First-principles data

Ba5Ag2As2S (C2/m), neutral silver vacancy, at the Ag-rich extreme by r2SCAN+rVV10 => formation energy -0.16 eV